Relaxed structures from a DFT study of a Si vacancy near the interface of nitrided SiO2 on the polar faces of 4H-SiC

They can include metastable forms and reference structures, such as a clean host or a free molecule. Learned potentials proposed many of the starting structures, and made any amorphous part.

A periodic cell (C83H3N13O62Si121, charge +2), relaxed in HSE06:
282
Lattice="11.0972 0 0 -0.4268 11.089 0 -0.4669 -0.38 26.8402" pbc="T T T"
C 7.919 0.729 0.577
C 1.97 2.004 0.734
C 10.1 2.969 0.728
C 3.313 7.291 0.713
C 1.22 5.057 0.809
C 6.424 6.599 0.774
N 4.971 1.395 0.941
O 0.552 7.822 0.938
N 5.418 9.599 0.896
N 7.097 3.664 0.97
N 4.203 4.297 0.993
N 9.337 5.933 0.979
N 2.388 10.203 0.989
N 8.592 9.02 1.143
N 10.336 10.804 1.136
Si 9.623 1.177 1.341
Si 5.049 7.883 1.302
Si 7.08 10.11 1.341
Si 6.641 1.959 1.364
Si 3.734 2.596 1.39
Si 0.739 3.341 1.394
Si 8.787 4.209 1.407
Si 2.952 5.519 1.425
Si -0.052 6.327 1.418
Si 2.012 8.499 1.425
Si 4.113 10.774 1.392
Si 1.531 0.267 1.456
Si 5.857 4.823 1.466
Si 8.15 7.162 1.476
C 9.732 9.658 1.725
C 10.096 9.305 3.115
C 9.643 1.202 3.227
C 6.684 1.908 3.248
C 4.983 7.809 3.211
C 7.093 10.082 3.232
C 1.553 0.416 3.295
C 3.687 2.624 3.272
C 0.72 3.374 3.265
C 8.824 4.15 3.273
C 5.843 4.871 3.316
C 2.865 5.594 3.291
C -0.111 6.348 3.282
C 7.972 7.101 3.307
C 1.993 8.53 3.284
C 4.115 10.769 3.267
Si 6.237 0.198 3.911
Si 3.27 0.909 3.921
Si 0.273 1.661 3.901
Si 8.375 2.428 3.902
Si 5.4 3.135 3.916
Si 2.429 3.865 3.917
Si 10.538 4.618 3.908
Si 7.544 5.369 3.935
Si 4.565 6.098 3.92
Si 1.586 6.817 3.937
Si 9.681 7.572 3.896
Si 6.677 8.335 3.893
Si 3.704 9.043 3.904
Si 0.717 9.782 3.891
Si 8.767 10.586 3.896
C 6.255 0.182 5.796
C 3.272 0.907 5.8
C 0.279 1.651 5.779
C 8.391 2.399 5.784
C 5.412 3.132 5.795
C 2.428 3.868 5.795
C 10.534 4.614 5.787
C 7.545 5.363 5.805
C 4.564 6.099 5.799
C 1.577 6.821 5.811
C 9.683 7.587 5.776
C 6.679 8.319 5.783
C 3.701 9.041 5.794
C 0.7 9.767 5.772
C 8.823 10.52 5.767
Si 1.56 0.408 6.407
Si 9.673 1.161 6.407
Si 6.687 1.904 6.433
Si 3.709 2.638 6.424
Si 0.718 3.379 6.415
Si 8.821 4.128 6.415
Si 5.837 4.861 6.434
Si 2.863 5.593 6.429
Si -0.139 6.342 6.416
Si 7.968 7.088 6.424
Si 4.978 7.816 6.438
Si 1.994 8.544 6.435
Si 10.104 9.293 6.429
Si 7.103 10.035 6.424
Si 4.123 10.766 6.437
C 1.567 0.396 8.278
C 9.673 1.138 8.275
C 6.692 1.898 8.312
C 3.719 2.637 8.294
C 0.721 3.372 8.289
C 8.815 4.124 8.28
C 5.835 4.854 8.315
C 2.866 5.593 8.3
C -0.148 6.343 8.286
C 7.971 7.078 8.31
C 4.98 7.808 8.319
C 1.991 8.544 8.324
C 10.103 9.293 8.308
C 7.112 10.028 8.306
C 4.125 10.76 8.321
Si -0.132 -0.072 8.942
Si 7.97 0.664 8.943
Si 2.021 2.111 8.892
Si 10.079 2.873 8.872
Si 7.119 3.627 8.946
Si 1.152 5.13 8.897
Si 9.256 5.837 8.941
Si 8.397 8.803 8.948
Si 4.983 1.4 8.95
Si 4.132 4.358 8.96
Si 6.26 6.577 8.954
Si 3.275 7.309 8.968
Si 0.278 8.053 8.959
Si 5.404 9.525 8.959
Si 2.414 10.268 8.963
C 2.034 2.094 10.748
C 10.073 2.864 10.716
C -0.123 -0.071 10.841
C 7.975 0.662 10.833
C 4.981 1.395 10.838
C 7.128 3.626 10.836
C 1.157 5.137 10.755
C 9.261 5.829 10.837
C 6.263 6.57 10.846
C 8.4 8.805 10.834
C 4.137 4.354 10.864
C 3.268 7.296 10.87
C 0.267 8.045 10.861
C 5.4 9.509 10.852
C 2.41 10.257 10.867
Si 0.722 3.362 11.147
Si 9.697 1.171 11.44
Si 6.688 1.901 11.448
Si 8.856 4.091 11.446
Si 7.978 7.072 11.443
Si 1.577 0.422 11.508
Si 3.693 2.626 11.472
Si 5.853 4.847 11.492
Si 2.839 5.566 11.505
Si -0.131 6.303 11.495
Si 4.974 7.775 11.507
Si 1.973 8.523 11.49
Si 10.103 9.305 11.479
Si 7.106 10.027 11.459
Si 4.127 10.754 11.466
C 0.727 3.352 12.869
C 9.717 1.194 13.335
C 6.674 1.907 13.316
C 7.985 7.077 13.306
C 7.098 10.032 13.34
C 3.678 2.633 13.38
C 8.896 4.073 13.364
C 5.895 4.849 13.408
C 2.826 5.521 13.449
C -0.136 6.274 13.446
C 4.958 7.74 13.431
C 1.956 8.51 13.372
C 10.094 9.328 13.387
C 4.125 10.736 13.353
C 1.579 0.437 13.492
Si 6.244 0.182 13.946
Si 0.349 1.861 13.891
Si 8.398 2.379 13.929
Si 2.202 3.754 13.892
Si -0.378 4.401 13.901
Si 7.652 5.349 13.929
Si 3.674 9.008 13.931
Si 8.792 10.576 13.941
Si 3.322 0.909 14.011
Si 5.412 3.144 14.006
Si 9.66 7.597 13.961
Si 6.69 8.288 13.975
Si 4.555 5.978 14.095
Si 1.564 6.758 14.075
Si 0.698 9.764 14.063
C 0.728 3.311 15.181
O 7.93 5.466 15.55
H 6.708 8.289 15.455
O 3.63 0.986 15.635
O 8.38 2.205 15.568
O 3.469 8.981 15.553
O 8.545 10.752 15.575
N 6.291 0.423 15.691
O 4.609 5.686 15.75
N 9.473 7.768 15.683
N 5.372 3.109 15.774
N 0.701 9.437 15.807
N 1.645 6.829 15.852
Si 7.914 0.765 16.18
Si 5.046 1.47 16.301
H 0.711 3.278 16.268
Si 2.109 8.479 16.271
Si 9.008 6.288 16.426
O 10.397 5.426 16.626
Si -0.637 8.763 16.692
Si 5.052 4.487 16.782
Si 0.618 6.264 17.129
O 0.009 7.66 17.717
O 7.918 0.859 17.764
O 6.192 5.085 17.815
O 8.35 6.6 17.849
O 2.521 8.52 17.809
O 9.747 9.667 17.828
O 4.896 1.504 17.924
O 3.956 3.929 17.894
O 1.16 5.63 18.55
Si 6.981 6.248 18.604
O 6.076 7.58 18.707
O 0.359 0.58 18.814
Si 4.019 2.575 18.795
O 2.542 1.98 19.067
Si 7.648 0.327 19.244
Si 10.039 10.442 19.202
O 6.09 10.25 19.292
Si 2.489 8.853 19.362
O 2.148 10.417 19.546
Si 1.747 0.719 19.637
Si 5.575 8.758 19.69
O 9.049 -0.224 19.784
O 3.991 8.678 19.909
Si 0.812 6.315 19.993
O 7.391 1.644 20.15
O 7.567 5.815 20.096
O 1.462 7.806 20.082
O 4.662 2.771 20.269
O 10.283 6.091 20.344
O -0.386 9.753 20.549
O 9.007 3.727 20.847
Si 8.931 5.338 20.797
O 6.199 8.365 21.126
O 1.328 0.842 21.218
O 1.524 5.548 21.243
Si 7.952 2.571 21.342
Si 5.201 2.538 21.762
Si 0.171 10.603 21.829
O 6.625 3.31 21.921
O 7.578 10.356 22.12
O 5.51 0.991 22.163
Si 6.585 9.152 22.446
O 8.68 1.73 22.52
O 8.705 5.669 22.523
O 10.493 -0.11 22.826
Si 1.516 5.663 22.838
O 1.231 9.827 22.782
O 4.135 3.023 22.863
Si 8.947 0.209 23.019
O 7.413 8.085 23.325
O 5.316 9.709 23.257
O 0.019 5.949 23.402
Si 5.259 0.14 23.513
O 1.96 4.273 23.474
O 2.392 6.853 23.454
Si 7.652 6.562 23.576
O 6.352 5.662 23.724
O 3.687 0.158 23.764
Si 9.759 5.433 23.982
Si 3.258 3.556 24.086
Si 2.019 10.297 24.115
O 8.526 -0.137 24.569
O 8.782 6.463 24.739
O 6.047 0.72 24.821
O 9.783 4.105 24.822
O 4.573 7.263 24.764
Si 2.978 7.488 24.812
O 4.204 4.611 24.882
Si 5.262 5.813 24.918
O 2.583 9.021 24.897
O 1.535 0.049 25.14
O 2.628 2.471 25.102
O -0.078 1.985 25.223
O 8.182 2.196 25.333
Si 7.511 0.72 25.521
Si 1.421 1.557 25.702
Si 9.663 2.725 25.701
O 6.173 5.903 26.238
O 2.466 6.739 26.161
H 0.775 4.716 26.553

A periodic cell (C83H3N13O62Si121, charge +1, net moment 1 μB), relaxed in HSE06:
282
Lattice="11.0972 0 0 -0.4268 11.089 0 -0.4669 -0.38 26.8402" pbc="T T T"
C 7.939 0.711 0.591
C 1.983 2.004 0.736
C 10.106 2.968 0.74
C 3.324 7.287 0.722
C 1.229 5.053 0.814
C 6.427 6.591 0.779
N 4.982 1.388 0.945
O 0.568 7.809 0.934
N 5.42 9.594 0.907
N 7.107 3.656 0.972
N 4.212 4.292 0.993
N 9.347 5.922 0.977
N 2.401 10.195 0.986
N 8.555 8.972 1.093
N 10.389 10.844 1.09
Si 5.059 7.884 1.31
Si 1.504 0.249 1.427
Si 9.665 1.139 1.357
Si 6.658 1.944 1.369
Si 3.742 2.588 1.391
Si 0.746 3.336 1.397
Si 8.801 4.208 1.411
Si 2.96 5.514 1.427
Si -0.049 6.324 1.419
Si 8.164 7.185 1.444
Si 2.016 8.499 1.425
Si 7.116 10.07 1.355
Si 4.119 10.762 1.396
Si 5.867 4.818 1.465
C 9.696 9.692 1.726
C 9.645 1.201 3.246
C 4.987 7.807 3.218
C 10.059 9.342 3.167
C 1.554 0.409 3.285
C 6.688 1.907 3.254
C 3.691 2.621 3.275
C 0.725 3.371 3.27
C 8.827 4.148 3.279
C 5.849 4.87 3.318
C 2.869 5.592 3.294
C -0.11 6.348 3.284
C 7.981 7.104 3.295
C 1.995 8.531 3.286
C 7.095 10.082 3.251
C 4.12 10.768 3.274
Si 6.246 0.193 3.911
Si 3.265 0.901 3.913
Si 0.273 1.652 3.896
Si 8.383 2.421 3.901
Si 5.406 3.133 3.912
Si 2.432 3.862 3.914
Si 10.541 4.62 3.903
Si 7.554 5.377 3.926
Si 4.57 6.098 3.917
Si 1.587 6.819 3.931
Si 9.688 7.598 3.886
Si 6.689 8.338 3.888
Si 3.705 9.043 3.9
Si 0.693 9.775 3.881
Si 8.791 10.564 3.899
C 6.253 0.184 5.803
C 3.271 0.908 5.8
C 0.28 1.651 5.784
C 8.391 2.403 5.791
C 5.413 3.134 5.796
C 2.429 3.869 5.797
C 10.536 4.616 5.789
C 7.547 5.367 5.804
C 4.565 6.099 5.801
C 1.578 6.822 5.811
C 9.683 7.59 5.778
C 6.681 8.321 5.787
C 3.701 9.042 5.797
C 0.698 9.769 5.775
C 8.812 10.531 5.789
Si 1.559 0.407 6.401
Si 9.67 1.16 6.408
Si 6.689 1.905 6.429
Si 3.709 2.637 6.418
Si 0.718 3.378 6.41
Si 8.822 4.13 6.409
Si 5.84 4.863 6.427
Si 2.863 5.595 6.424
Si -0.14 6.346 6.409
Si 7.971 7.091 6.418
Si 4.982 7.818 6.433
Si 1.991 8.548 6.428
Si 10.097 9.302 6.425
Si 7.106 10.041 6.425
Si 4.123 10.768 6.432
C 1.567 0.398 8.28
C 9.674 1.144 8.283
C 6.692 1.9 8.315
C 3.719 2.638 8.294
C 0.722 3.374 8.292
C 8.816 4.127 8.282
C 5.837 4.856 8.315
C 2.867 5.594 8.3
C -0.147 6.345 8.287
C 7.972 7.08 8.313
C 4.98 7.81 8.321
C 1.991 8.545 8.325
C 10.103 9.295 8.313
C 7.109 10.03 8.314
C 4.124 10.762 8.323
Si -0.133 -0.07 8.939
Si 7.971 0.665 8.941
Si 4.983 1.401 8.946
Si 2.021 2.112 8.887
Si 10.08 2.876 8.871
Si 7.12 3.629 8.942
Si 1.152 5.131 8.893
Si 9.257 5.84 8.936
Si 6.261 6.579 8.95
Si 8.397 8.806 8.945
Si 4.133 4.36 8.954
Si 3.275 7.311 8.963
Si 0.278 8.056 8.955
Si 5.404 9.527 8.957
Si 2.414 10.269 8.959
C 2.035 2.096 10.749
C 10.074 2.867 10.719
C -0.122 -0.069 10.844
C 7.976 0.664 10.836
C 4.981 1.396 10.84
C 7.128 3.628 10.837
C 1.158 5.139 10.756
C 9.262 5.831 10.838
C 6.264 6.572 10.847
C 8.4 8.807 10.837
C 4.138 4.356 10.864
C 3.269 7.298 10.871
C 0.267 8.046 10.863
C 5.4 9.511 10.856
C 2.41 10.258 10.868
Si 0.723 3.365 11.144
Si 9.697 1.174 11.437
Si 6.689 1.903 11.445
Si 8.857 4.094 11.443
Si 7.979 7.074 11.441
Si 1.577 0.423 11.504
Si 3.694 2.628 11.468
Si 5.854 4.849 11.489
Si 2.84 5.568 11.501
Si -0.13 6.305 11.491
Si 4.975 7.776 11.504
Si 1.973 8.525 11.487
Si 10.104 9.306 11.476
Si 7.106 10.028 11.456
Si 4.127 10.755 11.464
C 0.729 3.354 12.868
C 9.718 1.196 13.336
C 6.675 1.909 13.317
C 7.986 7.079 13.307
C 7.099 10.034 13.341
C 3.679 2.635 13.381
C 8.897 4.075 13.364
C 5.896 4.851 13.409
C -0.135 6.276 13.447
C 4.959 7.741 13.433
C 1.958 8.511 13.373
C 10.095 9.33 13.388
C 4.125 10.737 13.354
C 1.58 0.439 13.494
C 2.827 5.523 13.45
Si 6.244 0.184 13.943
Si 0.35 1.863 13.889
Si 8.399 2.38 13.927
Si 2.203 3.755 13.89
Si -0.377 4.403 13.898
Si 7.653 5.351 13.928
Si 3.675 9.009 13.929
Si 8.793 10.578 13.939
Si 3.323 0.911 14.009
Si 5.413 3.146 14.004
Si 9.662 7.598 13.959
Si 6.691 8.29 13.974
Si 4.556 5.979 14.094
Si 1.564 6.759 14.073
Si 0.699 9.766 14.061
C 0.729 3.313 15.18
H 6.711 8.291 15.454
O 3.63 0.988 15.636
O 8.38 2.206 15.568
O 7.932 5.468 15.551
O 3.471 8.982 15.554
O 8.546 10.753 15.576
N 6.291 0.423 15.69
N 9.476 7.769 15.682
N 5.373 3.11 15.774
O 4.61 5.686 15.752
N 0.703 9.44 15.808
N 1.645 6.83 15.853
Si 7.914 0.766 16.177
Si 5.048 1.471 16.299
H 0.712 3.28 16.268
Si 2.11 8.481 16.27
Si 9.009 6.29 16.426
O 10.397 5.428 16.632
Si -0.635 8.764 16.69
Si 5.056 4.487 16.781
Si 0.618 6.267 17.131
O 0.01 7.664 17.718
O 7.917 0.86 17.762
O 6.196 5.086 17.816
O 8.349 6.606 17.848
O 2.522 8.522 17.808
O 9.749 9.669 17.827
O 4.899 1.503 17.922
O 3.963 3.929 17.898
O 1.16 5.634 18.553
Si 6.984 6.249 18.607
O 6.075 7.579 18.71
O 0.364 0.583 18.807
Si 4.026 2.573 18.797
O 2.546 1.982 19.063
Si 7.651 0.329 19.243
Si 10.045 10.446 19.2
O 6.095 10.25 19.29
Si 2.491 8.855 19.361
O 2.152 10.421 19.543
Si 1.749 0.722 19.635
Si 5.579 8.759 19.694
O 9.054 -0.219 19.778
O 3.993 8.681 19.907
Si 0.81 6.317 19.997
O 7.395 1.647 20.145
O 7.57 5.816 20.096
O 1.463 7.809 20.081
O 4.668 2.76 20.27
O 10.281 6.093 20.344
O -0.38 9.76 20.546
O 9.009 3.727 20.843
Si 8.931 5.338 20.808
O 6.202 8.367 21.126
O 1.327 0.85 21.212
O 1.523 5.552 21.245
Si 7.955 2.571 21.343
Si 5.207 2.535 21.768
Si 0.175 10.611 21.832
O 6.629 3.314 21.915
O 7.589 10.353 22.111
O 5.529 0.992 22.172
Si 6.596 9.152 22.448
O 8.682 1.726 22.515
O 8.705 5.664 22.523
O 10.494 -0.105 22.822
Si 1.514 5.66 22.843
O 1.241 9.837 22.774
O 4.134 3.021 22.857
Si 8.947 0.207 23.026
O 7.427 8.08 23.316
O 5.328 9.709 23.255
O 0.014 5.937 23.401
Si 5.275 0.14 23.526
O 1.963 4.265 23.462
O 2.382 6.853 23.457
Si 7.656 6.558 23.583
O 6.356 5.66 23.721
O 3.7 0.158 23.754
Si 9.76 5.42 23.996
Si 3.259 3.552 24.086
Si 2.029 10.304 24.114
O 8.522 -0.156 24.563
O 8.786 6.459 24.741
O 4.576 7.263 24.729
O 6.061 0.712 24.831
O 9.776 4.09 24.822
Si 2.983 7.488 24.813
O 4.204 4.613 24.867
Si 5.262 5.815 24.915
O 2.592 9.022 24.883
O 1.542 0.057 25.127
O 2.634 2.466 25.095
O -0.068 1.991 25.222
O 8.199 2.172 25.332
Si 7.527 0.699 25.549
Si 1.426 1.558 25.714
Si 9.67 2.714 25.724
O 6.165 5.908 26.233
O 2.486 6.738 26.16
H 0.783 4.71 26.558

A periodic cell (C83H3N13O62Si121), relaxed in HSE06:
282
Lattice="11.0972 0 0 -0.4268 11.089 0 -0.4669 -0.38 26.8402" pbc="T T T"
C 7.978 0.617 0.575
C 2.045 2.045 0.732
C 3.08 7.336 0.73
C 10.107 2.834 0.834
C 1.193 4.922 0.829
C 6.193 6.436 0.773
N 8.075 8.616 0.803
N 5.332 9.56 0.908
N 5.009 1.375 0.969
N 7.042 3.551 0.999
N 4.138 4.269 0.993
N 9.103 5.694 1.001
N 2.51 10.322 1.006
Si 10.826 6.073 1.171
Si 7.091 9.873 1.235
N -0.414 10.84 1.173
Si 4.942 7.859 1.305
Si 9.675 1.061 1.39
Si 6.68 1.858 1.383
Si 3.762 2.587 1.395
Si 0.749 3.253 1.444
Si 2.87 5.501 1.43
Si 7.926 7.057 1.361
Si 4.18 10.771 1.422
Si 1.71 0.378 1.45
Si 8.703 4.058 1.45
Si 5.785 4.738 1.451
Si 1.915 8.761 1.518
C -0.275 9.679 1.832
C -0.098 6.344 3.1
C 10.195 9.323 3.11
C 4.999 7.772 3.219
C 7.137 10.015 3.198
C 1.642 0.424 3.324
C 9.695 1.128 3.26
C 6.727 1.844 3.274
C 3.732 2.602 3.288
C 0.752 3.33 3.301
C 8.829 4.066 3.31
C 5.858 4.824 3.316
C 2.876 5.568 3.292
C 7.993 7.05 3.261
C 2.05 8.538 3.34
C 4.169 10.747 3.307
Si 10.551 4.592 3.848
Si 9.722 7.551 3.778
Si 6.722 8.29 3.85
Si 8.827 10.491 3.835
Si 6.309 0.132 3.908
Si 0.315 1.618 3.923
Si 8.414 2.35 3.921
Si 5.448 3.092 3.918
Si 2.462 3.836 3.92
Si 7.569 5.334 3.914
Si 4.587 6.064 3.906
Si 1.591 6.801 3.866
Si 3.767 9.018 3.922
Si 3.34 0.897 3.954
Si 0.817 9.789 3.961
C 10.563 4.602 5.75
C 9.718 7.561 5.708
C 8.856 10.476 5.745
C 6.297 0.142 5.806
C 3.316 0.886 5.832
C 0.311 1.62 5.8
C 8.427 2.354 5.802
C 5.449 3.098 5.804
C 2.46 3.841 5.8
C 7.568 5.33 5.796
C 4.587 6.068 5.794
C 1.589 6.799 5.769
C 6.708 8.282 5.766
C 3.738 9.015 5.813
C 0.741 9.761 5.816
Si 1.601 0.397 6.427
Si 9.701 1.109 6.398
Si 6.722 1.864 6.43
Si 3.746 2.616 6.428
Si 0.743 3.36 6.395
Si 8.849 4.098 6.387
Si 5.865 4.832 6.419
Si 2.882 5.573 6.404
Si -0.119 6.326 6.377
Si 8.003 7.06 6.381
Si 5.017 7.784 6.426
Si 2.028 8.514 6.426
Si 10.126 9.261 6.403
Si 7.145 9.994 6.406
Si 4.167 10.738 6.442
C 1.596 0.376 8.294
C 9.7 1.105 8.274
C 6.718 1.869 8.315
C 3.745 2.618 8.3
C 0.742 3.352 8.278
C 8.844 4.098 8.263
C 5.861 4.831 8.307
C 2.887 5.574 8.285
C -0.125 6.322 8.261
C 8.003 7.053 8.287
C 5.009 7.781 8.315
C 2.018 8.516 8.32
C 10.13 9.262 8.296
C 7.142 9.998 8.301
C 4.155 10.735 8.329
Si -0.107 -0.102 8.933
Si 7.997 0.632 8.934
Si 5.009 1.377 8.947
Si 2.045 2.094 8.887
Si 10.102 2.845 8.855
Si 7.146 3.602 8.928
Si 4.156 4.341 8.946
Si 1.171 5.11 8.876
Si 9.282 5.814 8.917
Si 6.293 6.554 8.935
Si 0.302 8.027 8.943
Si 8.425 8.775 8.933
Si 5.436 9.499 8.95
Si 3.302 7.285 8.955
Si 2.443 10.242 8.959
C 2.053 2.076 10.744
C 10.093 2.84 10.704
C 1.173 5.117 10.738
C -0.101 -0.094 10.836
C 7.997 0.638 10.828
C 5 1.374 10.837
C 7.149 3.605 10.822
C 9.283 5.807 10.821
C 6.289 6.551 10.832
C 8.425 8.784 10.826
C 5.424 9.488 10.847
C 4.156 4.339 10.854
C 3.289 7.277 10.86
C 0.288 8.023 10.852
C 2.431 10.233 10.867
Si 0.739 3.344 11.135
Si 9.717 1.149 11.43
Si 6.71 1.88 11.436
Si 8.876 4.07 11.428
Si 8.002 7.052 11.429
Si 1.597 0.401 11.499
Si 3.712 2.61 11.459
Si 5.876 4.829 11.473
Si 2.851 5.548 11.487
Si -0.112 6.282 11.482
Si 4.997 7.755 11.49
Si 1.992 8.498 11.485
Si 10.126 9.284 11.472
Si 7.13 10.004 11.45
Si 4.149 10.73 11.461
C 0.74 3.336 12.858
C 9.734 1.177 13.327
C 6.691 1.89 13.303
C 8.911 4.054 13.346
C 8.007 7.062 13.292
C 7.116 10.014 13.334
C 4.142 10.714 13.349
C 3.693 2.618 13.365
C 5.913 4.835 13.388
C 2.829 5.507 13.425
C -0.123 6.256 13.436
C 4.975 7.723 13.411
C 1.971 8.485 13.37
C 10.117 9.316 13.381
C 1.596 0.421 13.485
Si 6.261 0.166 13.937
Si 0.364 1.846 13.882
Si 8.413 2.362 13.917
Si 2.215 3.74 13.876
Si -0.368 4.386 13.887
Si 7.673 5.335 13.915
Si 3.688 8.983 13.928
Si 8.808 10.561 13.939
Si 3.34 0.893 13.997
Si 5.427 3.131 13.984
Si 9.683 7.585 13.953
Si 6.707 8.267 13.962
Si 4.558 5.962 14.052
Si 1.569 6.733 14.087
Si 0.723 9.746 14.064
C 0.738 3.304 15.171
H 6.722 8.261 15.441
O 7.97 5.456 15.527
O 3.643 0.973 15.619
O 8.393 2.197 15.556
O 3.485 8.935 15.55
O 8.552 10.749 15.571
N 6.304 0.418 15.678
N 5.377 3.105 15.746
O 4.552 5.669 15.691
N 9.509 7.776 15.666
N 0.738 9.427 15.808
N 1.629 6.794 15.871
Si 7.923 0.763 16.183
Si 5.058 1.468 16.282
H 0.721 3.275 16.259
Si 2.129 8.437 16.288
Si 8.995 6.32 16.43
Si 5.014 4.491 16.732
O 10.366 5.449 16.706
Si -0.617 8.779 16.689
Si 0.609 6.264 17.198
O 6.127 5.168 17.707
O 0.027 7.695 17.724
O 7.904 0.876 17.763
O 3.928 3.923 17.839
O 8.225 6.757 17.752
O 2.574 8.435 17.818
O 9.772 9.701 17.812
O 4.901 1.511 17.897
Si 6.876 6.342 18.522
O 1.128 5.669 18.644
O 5.957 7.668 18.672
O 0.279 0.654 18.822
Si 3.996 2.574 18.75
O 2.512 1.978 18.957
Si 10.006 10.475 19.205
Si 7.612 0.377 19.262
O 6.023 10.329 19.302
Si 2.459 8.85 19.358
O 2.067 10.417 19.389
Si 1.716 0.736 19.57
Si 5.532 8.827 19.721
O 8.993 -0.252 19.764
O 7.418 5.814 19.943
O 3.944 8.764 19.975
O 7.398 1.712 20.14
O 10.096 6.221 20.117
Si 0.636 6.395 20.058
O 1.422 7.837 20.098
O 4.613 2.761 20.222
O -0.391 9.818 20.55
Si 8.777 5.503 20.764
O 8.896 3.873 20.855
O 6.226 8.435 21.117
O 1.4 0.866 21.167
Si 7.894 2.69 21.343
O 1.064 5.721 21.476
Si 5.107 2.588 21.748
Si 0.185 10.681 21.821
O 6.521 3.367 21.898
O 7.58 10.411 22.144
O 5.436 1.06 22.189
O 8.566 6.073 22.254
O 8.613 1.82 22.509
Si 6.605 9.179 22.482
O 3.951 3.094 22.74
O 10.499 0.053 22.758
O 1.225 9.91 22.796
Si 8.942 0.309 23.001
Si 1.24 5.785 23.077
O 5.296 9.764 23.218
O 7.357 8.142 23.416
Si 5.268 0.184 23.539
O 1.785 4.34 23.515
Si 7.725 6.589 23.518
O 2.336 6.893 23.485
O 6.368 5.722 23.7
O 3.704 0.186 23.854
Si 3.142 3.644 24.012
O -0.057 6.14 23.977
Si 2.011 10.342 24.151
O 8.604 -0.05 24.56
O 4.136 4.681 24.745
O 6.114 0.755 24.814
O 8.627 6.522 24.836
O 4.534 7.299 24.779
Si 2.942 7.516 24.837
Si 5.251 5.845 24.85
O 2.522 9.048 24.935
O 1.505 0.106 25.146
O 2.609 2.522 25.054
Si 10.043 5.922 25.233
O -0.08 2.076 25.256
O 8.223 2.257 25.389
O 9.861 4.326 25.432
Si 7.576 0.753 25.543
Si 1.419 1.623 25.693
Si 9.682 2.788 25.852
O 6.035 5.785 26.244
O 2.404 6.755 26.174
H 0.839 4.483 26.584
O -0.558 6.634 26.64
